Compound	Space group	Case	Functional	Result
Hf4ZnGa	P4/mcc	Cd substituting for Ga, 1 in 4	PET-MAD-S 1.6 (machine-learned potential)	ΔE$_{sub}$ 1.89 eV
Sr$_3$Sn$_5$	Cmcm, orthorhombic	-	DFT-PBEsol	average DOS within approximately ±0.4 eV of the Fermi level 0.404 states/eV per atom